Simulation summary

Task: estimate the DFT (r2SCAN) result for orthorhombic Pt₂MnSi (platinum manganese silicide) [Cmcm] (remark: the magnetic order is undecided).
Answer: magnetization M 1.05 μB/atom

Q: What does hybrid DFT (HSE06) give for BaSr3Ti4O12 [Amm2]?
A: The magnetization M is 0.00 μB/atom.

Q: What does DFT (r2SCAN) give for AuCu3-type UIr₃ (remark: the magnetic order is undecided)?
A: The magnetization M is 0.13 μB/atom.

Q: What does r²SCAN+D4 give for rhombohedral La₂N (lanthanum nitride) [R-3m]?
A: The magnetization M is 0.29 μB/atom.

Q: What does r²SCAN+U give for triclinic Cu₃Mo₂O₈(OH)₂ [P-1] (remark: the magnetic order is undecided)?
A: The magnetization M is 0.18 μB/atom.

Q: What does r²SCAN+rVV10 give for AuCu3-type ScIn₃?
A: The magnetization M is 0.00 μB/atom.

Task: estimate the DFT (r2SCAN) result for hexagonal intermetallic LaHg₅ [P-62m].
Answer: magnetization M 0.00 μB/atom

Task: estimate the r²SCAN+rVV10 result for tetragonal Ca₈Bi₅As (calcium bismuth arsenide) [I-4].
Answer: magnetization M 0.00 μB/atom